formula  space group  system  functional  DOS near EF (about ±0.4 eV) [states/eV per atom]
Y2AuZn3Ga4  C222  Cd substituting for Ga (site 1 of 3), 1 in 12  HSE06  0.284
TaPt  No. 51  neutral platinum-on-tantalum antisite (Pt_Ta) (site 1 of 2), 24-atom cell  r2SCAN  0.583
omega-phase Ti  -  substitutional rhodium impurity (Rh_Ti) (11-fold site), 1 in 36  HISS  0.530
LaNi6Si4  No. 187  -  TM  0.581